According to HSE06 on r2SCAN geometries, a Ga atom (bonded to 4 O and 1 H; to 4 O without the defect; 1.77 Å from the defect) at interstitial H (charge -1; as H on metal; nearest metals Zn at 1.6 Å, Ga at 1.8 Å, Zn at 2.4 Å, Ga at 3.0 Å and Zn at 3.1 Å) in gallium zinc oxide (amorphous, 1 Ga per 1 Zn) (remark: such values missed their lab check; a learned potential made the glass; usually not the lowest form at this charge) has a nuclear quadrupole coupling constant C_Q of ⁷¹Ga of 9.0 MHz.

According to DFT (r2SCAN), a Ga atom (bonded to 5 O; 2.47 Å from the defect) at an O vacancy holding two H (charge +2; as one H on metal and a hydroxyl; the missing O was bonded to 1 In and 2 Ga; nearest metals Ga at 1.8 Å, In at 2.2 Å, Ga at 2.5 Å, Ga at 3.4 Å and Ga at 3.8 Å) in a-InGaZnO (In:Ga:Zn = 2:3:1) (remark: such values missed their lab check; a learned potential made the glass) has a nuclear quadrupole coupling constant C_Q of ⁷¹Ga of -15.8 MHz and an asymmetry parameter η of the electric field gradient tensor of 0.49.

According to LAK on r2SCAN geometries, a Ga atom (bonded to 5 O; 3.56 Å from the defect) at interstitial H (charge +1; as a hydroxyl; nearest metals Ga at 2.3 Å, In at 2.6 Å, Ga at 2.8 Å, Ga at 2.8 Å and Ga at 2.9 Å) in a-InGaZnO (In:Ga:Zn = 1:2:1) (remark: such values missed their lab check; a learned potential made the glass; the sign means little, as η is near 1) has a nuclear quadrupole coupling constant C_Q of ⁷¹Ga of 8.1 MHz.

According to HSE06 on r2SCAN geometries, a Ga atom (bonded to 4 O at 1.82 to 1.88 Å) (the lower in coupling of 2 such) in amorphous In-Ga-Zn oxide (In:Ga:Zn = 1:4:1) (defect-free, quenched sample 8) (remark: such values missed their lab check; a learned potential made the glass) has a nuclear quadrupole coupling constant C_Q of ⁷¹Ga of 11.7 MHz.

At the DFT (r2SCAN) level, a Ga atom (bonded to 5 O; 3.99 Å from the defect) at an O vacancy (charge +2; the missing O was bonded to 1 In and 2 Ga; nearest metals Ga at 2.5 Å, In at 2.7 Å, In at 3.4 Å, Ga at 3.6 Å and Ga at 3.7 Å) in indium gallium oxide (amorphous, 1 In per 5 Ga) (remark: such values missed their lab check; a learned potential made the glass; includes a lasting rearrangement of the glass) shows a nuclear quadrupole coupling constant C_Q of ⁷¹Ga of 7.8 MHz and an asymmetry parameter η of the electric field gradient tensor of 0.35.

At the HSE06 on r2SCAN geometries level, a Ga atom (bonded to 4 O; 3.03 Å from the defect) at interstitial H (charge -1; as a hydroxyl; nearest metals Ga at 2.4 Å, Ga at 2.6 Å, Zn at 2.7 Å, Ga at 3.0 Å and Ga at 3.2 Å) in gallium zinc oxide (amorphous, 5 Ga per 1 Zn) (remark: such values missed their lab check; a learned potential made the glass; metals trap two of the electrons; includes a lasting rearrangement of the glass) shows a nuclear quadrupole coupling constant C_Q of ⁷¹Ga of -23.5 MHz.

According to DFT (r2SCAN), a Ga atom (bonded to 5 O at 1.88 to 2.03 Å) in amorphous Ga-Zn oxide (Ga:Zn = 2:1) (defect-free, quenched sample 3) (remark: such values missed their lab check; a learned potential made the glass; the sign means little, as η is near 1) has a nuclear quadrupole coupling constant C_Q of ⁷¹Ga of -13.5 MHz and an asymmetry parameter η of the electric field gradient tensor of 0.92.

At the LAK on r2SCAN geometries level, a Ga atom (bonded to 5 O; 2.96 Å from the defect) at interstitial H (charge -1; as H on metal; nearest metals Ga at 1.6 Å, Ga at 2.8 Å, Ga at 2.9 Å, Ga at 3.0 Å and Ga at 3.2 Å) in amorphous Ga2O3 (remark: such values missed their lab check; a learned potential made the glass; usually not the lowest form at this charge) shows a nuclear quadrupole coupling constant C_Q of ⁷¹Ga of -14.7 MHz.

At the LAK on r2SCAN geometries level, a Ga atom (bonded to 6 O; 3.67 Å from the defect) at an O vacancy holding one H (charge -1; as H on metal; the missing O was bonded to 2 In and 2 Ga; nearest metals In at 1.9 Å, Ga at 1.9 Å, Ga at 2.1 Å, In at 2.6 Å and Ga at 3.5 Å) in indium gallium oxide (amorphous, 2 In per 1 Ga) (remark: such values missed their lab check; a learned potential made the glass; metals trap two of the electrons, and in HSE06 such forms are almost never as stable as charge +1; the sign means little, as η is near 1) shows a nuclear quadrupole coupling constant C_Q of ⁷¹Ga of -16.5 MHz.